crystal & symmetry & case & functional & remark & common logarithm of the equilibrium F-to-host atom ratio in solid solution at 100 °C & common logarithm of the equilibrium F-to-host atom ratio in solid solution at 400 °C & common logarithm of the equilibrium F-to-host atom ratio in solid solution at 800 °C \\
\hline
Co & P63/mmc, No. 194 & F bound to a monovacancy, ferromagnetic state, vacancies in thermal equilibrium, HF and H2 partial pressures both 1 bar, provided no compound forms & r2SCAN on rescaled RPBE geometries & not checked against measurements; this functional tends to overestimate metals' moments & -41.3 & -24.4 & -16.5 \\